Calculated properties

| crystal | case | theory | remark | result |
|---|---|---|---|---|
| wet-etch step in which aqueous HF2⁻ breaks the Si-O bond of the SiO2 cluster model Si(OH)F2-OSiH3 | extra explicit waters: 2, etchant: 1 M, mechanism: associative | LC-ωPBE-D3(BJ)/SMD//B3LYP-D4 | this method missed its lab check; the change with temperature is unreliable | log10 of the pseudo-first-order Eyring rate constant per bond in s⁻¹ at 80 °C and 1 mol/L etchant 6.0 |
| the aqueous cleavage of the Ga-P bond of Ga(OH)2(H2O)-PH2 (a cluster model of GaP) by water | 3 further explicit waters, in pure water, hydrolysis | DLPNO-CCSD(T)/CBS//B3LYP-D4 plus ωB97M-V/SMD solvation | this method missed its lab check; the change with temperature is unreliable; the metal has fewer neighbors than in many solids, so may react far more easily than its film; the metal may hold too few waters; ωB97M-V's barriers on metals are below measured ones | base-10 logarithm of the per-bond Eyring rate (s⁻¹) in neat water at 80 °C 0.7; base-10 logarithm of the per-bond Eyring rate (s⁻¹) in neat water at 160 °C 1.2 |
| aqueous-phase oxidation by peroxyacetic acid of the Si-Si bond in silicon modeled as a SiH(SiH3)F-SiH3 cluster | 3 additional explicit water molecules, 1 M etchant, stepwise oxidation | r²SCAN-D4/SMD//B3LYP-D4 | this method missed its lab check; the change with temperature is unreliable | log10 of the pseudo-first-order Eyring rate constant per bond in s⁻¹ at 80 °C and 1 mol/L etchant 6.6 |
| aqueous cleavage of the Ti-N bond of Ti(NH2)3-NHTi(NH2)3 (a cluster model of a nitrogen-rich nitride of Ti) by HF2⁻ | 1 M etchant, 3 more waters treated explicitly, bond from the metal to the incoming group forms first | PBE0-D3(BJ)/SMD//B3LYP-D4 | this method missed its lab check; the change with temperature is unreliable; the metal has fewer neighbors than in many solids, so may react far more easily than its film; the metal may hold too few waters; ωB97M-V's barriers on metals are below measured ones; forms with a further bridge, which can be much lower, were left out | log10 of the pseudo-first-order Eyring rate constant per bond in s⁻¹ at 80 °C and 1 mol/L etchant 6.4 |
| the aqueous cleavage of the Ge-Ge bond of Ge(OH)2-Ge on an edge of a ten-atom cage cut from germanium and capped with H, as on a (100) face (a cluster model of germanium) by HF | 3 further explicit waters, etchant at 1 mol/L, associative path | LC-ωPBE-D3(BJ)/SMD//B3LYP-D4 | this method missed its lab check; the change with temperature is unreliable; ωB97M-V's barriers for Ge and SiGe are far above those from measured etch rates | log10 of the pseudo-first-order Eyring rate constant per bond in s⁻¹ at 80 °C and 1 mol/L etchant -10.6 |
| H3O⁺-promoted acid hydrolysis of the Si–N bond at the SiF2-NH unit of the silicon nitride model ring SiF2NH(SiH2NH)2 in water | extra explicit waters: 3, etchant: 1 M, mechanism: associative | LC-ωPBE-D3(BJ)/SMD//B3LYP-D4 | this method missed its lab check; the change with temperature is unreliable; ωB97M-V's Si-N barriers are far below those from measured etch rates | log10 of the pseudo-first-order Eyring rate constant per bond in s⁻¹ at 80 °C and 1 mol/L etchant 2.3; log10 of the pseudo-first-order Eyring rate constant per bond in s⁻¹ at 160 °C and 1 mol/L etchant 2.5 |
| aqueous Si-O bond rupture in the SiF3-OSi(NH2)3 cluster model of Si oxynitride with HF as the etching species | extra explicit waters: 3, etchant: 1 M, mechanism: associative | LC-ωPBE-D3(BJ)/SMD//B3LYP-D4 | this method missed its lab check; the change with temperature is unreliable | log10 of the pseudo-first-order Eyring rate constant per bond in s⁻¹ at 80 °C and 1 mol/L etchant 7.1 |
| the aqueous cleavage of the Si-O bond of Si(OSiH3)2Cl-OSiH3 (a cluster model of SiO2) by acid hydrolysis with H3O⁺ | 3 further explicit waters, etchant at 1 mol/L, associative path | ωB97M-V/C-PCM//B3LYP-D4 | this method missed its lab check; the change with temperature is unreliable; a lower path may exist; probably too high, as the hydronium must stay beside the bond | log10 of the pseudo-first-order Eyring rate constant per bond in s⁻¹ at 80 °C and 1 mol/L etchant -6.5; log10 of the pseudo-first-order Eyring rate constant per bond in s⁻¹ at 160 °C and 1 mol/L etchant -4.8 |